Calculated properties

compound  symmetry  system  theory  result
MoO3  P6_3/m, #176  temp. 300 K  r²SCAN  median speed of heat-carrying phonons along the highest-κ direction 2.9 km s⁻¹; median relaxation time of heat-carrying phonons along the highest-κ direction 4.8 ps
BaSm2S4  Pnma  at 300 K  r2SCAN+rVV10  median speed of heat-carrying phonons along the highest-κ direction 1.9 km s⁻¹; median relaxation time of heat-carrying phonons along the highest-κ direction 9.8 ps
NiO2  P6_3mc, #186  temp. 300 K  r2SCAN+U+rVV10  median speed of heat-carrying phonons along the highest-κ direction 4.6 km s⁻¹; median relaxation time of heat-carrying phonons along the highest-κ direction 26 ps
MgB2C2  Cmce, #64  temp. 600 K  r²SCAN  median speed of heat-carrying phonons along the highest-κ direction 6.3 km s⁻¹; median relaxation time of heat-carrying phonons along the highest-κ direction 1.0 ps
ZnPtTeO6  P-31c, #163  temp. 300 K  r²SCAN  median speed of heat-carrying phonons along the highest-κ direction 2.7 km s⁻¹; median relaxation time of heat-carrying phonons along the highest-κ direction 15 ps
Mg2Sn3O8  C2/m  at 300 K  r²SCAN  median heat-carrier speed in the least thermally conductive direction 2.7 km s⁻¹; median heat-carrier lifetime in the least thermally conductive direction 49 ps
MnAs2O6  P-31m, #162  temp. 300 K  r2SCAN+U  median heat-carrier speed in the least thermally conductive direction 2.2 km s⁻¹; median heat-carrier lifetime in the least thermally conductive direction 12 ps
2H-MoSe2  P6_3/mmc, #194  temp. 300 K  r2SCAN+rVV10  median heat-carrier speed in the least thermally conductive direction 1.1 km s⁻¹; median heat-carrier lifetime in the least thermally conductive direction 56 ps
BiS2  C2/m, #12  temp. 300 K  r2SCAN+rVV10  median speed of heat-carrying phonons along the highest-κ direction 1.5 km s⁻¹; median relaxation time of heat-carrying phonons along the highest-κ direction 9.8 ps
LiYW2O8  P2/c, #13  temp. 300 K  r²SCAN  median speed of heat-carrying phonons along the highest-κ direction 1.9 km s⁻¹; median relaxation time of heat-carrying phonons along the highest-κ direction 3.3 ps
Bi2SeS2  R-3m  at 300 K  r2SCAN+rVV10  median heat-carrier speed in the least thermally conductive direction 1.1 km s⁻¹; median heat-carrier lifetime in the least thermally conductive direction 58 ps
BiTeI  P3m1, #156  temp. 300 K  r2SCAN+rVV10  median heat-carrier speed in the least thermally conductive direction 0.80 km s⁻¹; median heat-carrier lifetime in the least thermally conductive direction 37 ps